DFT results

In the lab, Xe (solid) at ambient pressure shows a band gap of 9.3 eV (at normal density). When Xe (P6$_{3}$/mmc) (P = 6 GPa) is calculated with HSE06+D3, the calculated band gap is 7.70 eV.
When La$_{2}$CdPtO$_{6}$ (R$\bar{3}$) (-2.4% uniaxial deformation along [1$\bar{1}$00]) is calculated with DFT-HSE06, the calculated band gap is 3.34 eV.
When VPdAu (Pmmm) (+2% [001] uniaxial strain, lateral dimensions fixed) is calculated with DFT-PBEsol, the calculated band gap is 0.00 eV.
We ran HSE12s on WMnPb2O6 (Fm-3m, cubic) and found that its calculated band gap is 2.23 eV.